Simulation summary

* ZrGe2SiO8 (C2/m): HSE06@PBE calculated band gap 4.14 eV
* O3-type NaCoO2: GW (G0W0 from PBEsol) calculated band gap 1.71 eV
* Cs2MoNaF6 (Fm-3m): DFT-PBEsol calculated band gap 1.95 eV
* ordered ScGa0.5Al0.5O3 (P-6m2), under uniaxial strain of -0.8% in the [0001] direction: DFT-HSE06 calculated band gap 5.05 eV
* SrZrN2 (P4/nmm), at 20 gigapascals: DFT-PBEsol calculated band gap 1.01 eV
* ordered InAs0.5P0.5 (P-4m2), under biaxial strain of -1.2% in the (001) plane: DFT-PBE calculated band gap 0.16 eV
* LiBiI4 (Imma), under biaxial strain of -1% in the (001) plane: HSE06@PBE calculated band gap 2.40 eV
* MnZnTiO4 (Imma), under uniaxial strain of +0.75% in the [001] direction: DFT (LDA) calculated band gap 0.00 eV
* TiNbN2 (P4/mmm), under uniaxial strain of -0.5% in the [110] direction: rev-vdW-DF2 calculated band gap 0.00 eV
* L21 Co2FeAl: DFT-PBE calculated band gap 0.00 eV
* wurtzite BAs (P63mc): GW (G0W0 from LDA) calculated band gap 1.77 eV; vs experimental value: BAs (F-43m): band gap 1.8 eV (approximate value)
* La4NiOS6 (P63mc): HSEsol calculated band gap 2.45 eV